IrNiO$_{4}$ in No. 13, (0 0 1) surface plane, 10.0 Å film by DFT (r2SCAN) -> density of states within about 0.2 eV of the Fermi level 0.417 states/eV per atom, spin polarisation near the Fermi level 29.51 %, largest spin moment on one atom 1.309 μB